Within rMS-RPBEl, a neutral S vacancy (next to 3 Cr and 1 Zn) in cubic MnZnCr4S8 (space group No. 216) (28-atom supercell, referenced to the pure elements) (remark: doubtful: it includes the strain energy of another functional's geometry) is found to have a defect formation energy of 3.29 eV.
Within r²SCAN+rVV10, a neutral Mn-on-Ge antisite in monoclinic La2Mn2CGe2 (space group No. 12) (28-atom supercell, referenced to the pure elements) (remark: doubtful: it includes the strain energy of another functional's geometry) is found to have a defect formation energy of -0.37 eV.
A neutral Cu vacancy (13-fold site) in tetragonal Au4Cu3 (space group No. 139) (copper-rich, 35 atoms/cell) was studied in DFT-r2SCAN, where its defect formation energy equals 0.57 eV.
Within r²SCAN+D4, a neutral Sr vacancy in SrAg3Ga2 (space group P6/mmm) (36-atom cell, from the pure elements) is found to have a defect formation energy of 2.21 eV.
Within PET-OMat-S (machine-learned potential), a neutral Sr vacancy in rhombohedral BaSrPBr (space group No. 160) (28-atom supercell, referenced to the pure elements) is found to have a defect formation energy of 4.42 eV.
Within r²SCAN+SOC, a neutral C vacancy (next to 3 Ta and 3 Ti) in rhombohedral Ta3Ti2C5 (space group No. 166) (40-atom supercell, referenced to the pure elements) (remark: doubtful: it includes the strain energy of another functional's geometry) is found to have a defect formation energy of 1.03 eV.
Within SOGGA11, a neutral H interstitial in BrCl (space group Cmcm) (32-atom cell, Br-rich) (remark: doubtful: it includes the strain energy of another functional's geometry) is found to have a defect formation energy of 1.90 eV.
Within r²SCAN-L, a neutral Sn vacancy (site 2 of 2) in monoclinic Sn2Si6C7Ge (space group No. 8) (32-atom supercell, referenced to the pure elements) (remark: doubtful: it includes the strain energy of another functional's geometry) is found to have a defect formation energy of 3.40 eV.
A neutral H interstitial in hexagonal Mg14NbCu (space group No. 187) (48-atom supercell, referenced to the pure elements) was studied in AM05 (remark: doubtful: it includes the strain energy of another functional's geometry), where its defect formation energy equals -0.28 eV.
A neutral Fe-on-Cu antisite in FePt6Cu (space group Fm-3m) (32-atom cell, from the pure elements) was studied in DFT-r2SCAN (remark: not the ground state), where its defect formation energy equals -0.88 eV.
Within PET-OMat-S (machine-learned potential), a neutral Sc-on-Co antisite in cubic ScCoNiGa (space group No. 216) (32-atom supercell, referenced to the pure elements) is found to have a defect formation energy of 1.17 eV.
A neutral Y vacancy (6-fold site) in monoclinic Y4Ir4Ga (space group No. 12) (27-atom supercell, referenced to the pure elements) was studied in SevenNet-l3i5 (machine-learned potential), where its defect formation energy equals 3.31 eV.
Within BEEF-vdW, a neutral P vacancy (next to 3 Cu) in hexagonal Sr2NiCuP2 (space group No. 187) (24-atom supercell, referenced to the pure elements) (remark: doubtful: it includes the strain energy of another functional's geometry) is found to have a defect formation energy of 3.00 eV.
A neutral Ti vacancy (next to 3 C) in Ti3CAsN (space group P-3m1) (48-atom cell, from the pure elements) was studied in MACE-MPA-0 (machine-learned potential), where its defect formation energy equals 4.66 eV.
Within SevenNet-0 (machine-learned potential), a neutral Cd vacancy (site 2 of 2) in monoclinic AgCd2GaS2Se2 (space group No. 6) (32-atom supercell, referenced to the pure elements) is found to have a defect formation energy of 1.92 eV.
Within DFT (LDA), a neutral F vacancy in SrRhF6 (space group R-3m) (24-atom cell, from the pure elements) (remark: doubtful: it includes the strain energy of another functional's geometry) is found to have a defect formation energy of 3.46 eV.
A neutral Ta-on-Al antisite (site 1 of 2) in tetragonal TaPt12Al3 (space group No. 123) (32-atom supercell, referenced to the pure elements) was studied in DFT-PBEsol, where its defect formation energy equals -0.29 eV.
Within r²SCAN+SOC, a neutral Ta vacancy in tetragonal TaIrRhZn (space group No. 119) (32-atom supercell, referenced to the pure elements) (remark: doubtful: it includes the strain energy of another functional's geometry) is found to have a defect formation energy of 3.88 eV.
Within MACE-MPA-0 (machine-learned potential), a neutral C vacancy in cubic Hf3ZrCN3 (space group No. 221) (32-atom supercell, referenced to the pure elements) is found to have a defect formation energy of 2.23 eV.
A neutral Zn vacancy (8-fold site) in monoclinic Y3Pt2Zn9 (space group No. 12) (28-atom supercell, referenced to the pure elements) was studied in DFT-HSE06 (remark: doubtful: it includes the strain energy of another functional's geometry), where its defect formation energy equals 1.23 eV.
A neutral C vacancy in hexagonal Lu5Ge3C (space group No. 193) (36-atom supercell, referenced to the pure elements) was studied in DFT-HSE06 (remark: doubtful: it includes the strain energy of another functional's geometry), where its defect formation energy equals -1.12 eV.
Within DFT-r2SCAN, a neutral Mn-on-Y antisite in monoclinic Y2MnNiO6 (space group No. 12) (40-atom supercell, referenced to the pure elements) is found to have a defect formation energy of 5.75 eV.
A neutral Pd-on-Ge antisite in PdGeTe (space group P213) (24-atom cell, from the pure elements) was studied in PET-MAD-S 1.6 (machine-learned potential), where its defect formation energy equals 0.90 eV.
Within r²SCAN+SOC, a neutral Ru vacancy in cubic HfRu3C (space group No. 221) (40-atom supercell, referenced to the pure elements) is found to have a defect formation energy of 1.84 eV.
A neutral Cr vacancy in tetragonal CrIr2Rh (space group No. 139) (32-atom supercell, referenced to the pure elements) was studied in DFT-r2SCAN, where its defect formation energy equals 2.48 eV.
A neutral C vacancy (next to 3 Nb and 3 Y) in Y2Nb2C3 (space group P-1) (35-atom cell, from the pure elements) was studied in r²SCAN+D3(BJ)-ATM (remark: doubtful: it includes the strain energy of another functional's geometry), where its defect formation energy equals 2.33 eV.
Within TM, a neutral Ba vacancy in tetragonal BaFeCoP2 (space group No. 119) (25-atom supercell, referenced to the pure elements) (remark: doubtful: it includes the strain energy of another functional's geometry) is found to have a defect formation energy of 2.93 eV.
Within SevenNet-l3i5 (machine-learned potential), a neutral Mn vacancy (4-fold site) in Y3Mn3S8 (space group R-3m) (28-atom cell, from the pure elements) (remark: not the ground state) is found to have a defect formation energy of 2.33 eV.
A neutral Cd vacancy (site 2 of 2) in monoclinic Mg3Cd2HgS6 (space group No. 8) (36-atom supercell, referenced to the pure elements) was studied in optB88-vdW (remark: doubtful: it includes the strain energy of another functional's geometry), where its defect formation energy equals 4.13 eV.
A neutral N vacancy in rock-salt scandium mononitride (scandium-rich, 32 atoms/cell) was studied in DFT-r2SCAN, where its defect formation energy equals -0.37 eV.
A neutral Al vacancy (site 2 of 4) in TiTaPt2Al4 (space group Pmm2) (32-atom cell, from the pure elements) was studied in DFT-PBEsol, where its defect formation energy equals 2.31 eV.
Within mBEEF, a neutral Mn vacancy in rhombohedral K3Mn2O8 (space group No. 166) (26-atom supercell, referenced to the pure elements) (remark: doubtful: it includes the strain energy of another functional's geometry) is found to have a defect formation energy of 12.05 eV.